* trigonal LuAu3In2 (space group P-3m1, No. 164): r2SCAN incompressibility 98 GPa
* rhombohedral AlCrO3 (space group R3c, No. 161): r2SCAN+U magnetic moment per atom 0.60 μB per atom
* full-Heusler Co2MnAl: r2SCAN incompressibility 197 GPa
* Li15MgCu8Sn8 (space group F-43m): r2SCAN mass per unit volume 5.33 g/cm^3, energy relative to competing phases -3 meV per atom, cohesive energy per atom 2.91 eV atom⁻¹, DOS at the Fermi level 0.23 per eV per atom
* ZrSi2 (space group P42/nmc): PBEsol 300 K nanowire resistivity for a square cross section 8 nm on a side 37.6 uOhm cm
* orthorhombic Na2In2Bi2Sb5As (space group Pmn2_1, No. 31): AMSET without the carriers' screening of phonons (r2SCAN's bands fitted to HSE06's, with spin-orbit coupling) electron mobility at n = 10¹⁹ cm⁻³ and 600 K (AMSET) 35 cm²/Vs
* cubic TiPtSi (space group F-43m, No. 216), temperature: 300: Boltzmann equation in r2SCAN+rVV10 average lattice thermal conductivity at 300 K from the Boltzmann transport equation with r2SCAN 30.37 W m⁻¹ K⁻¹, r2SCAN BTE phonon thermal conductivity κ_ph in the direction of poorest heat conduction at 300 K 30.37 W m⁻¹ K⁻¹, max-to-min anisotropy ratio of the phonon thermal conductivity at 300 K from r²SCAN BTE calculations 1.00, average frequency-normalised phonon broadening at 300 K from r2SCAN including dispersion interactions 0.4 %, fractional contribution of intermode tunnelling to κ_ph at T = 300 K from the phonon Boltzmann equation in r2SCAN 0.78 %
* rhombohedral Y9Bi2Te8(0001) surface (space group R-3m, No. 166): r2SCAN+rVV10 work function 4.86 eV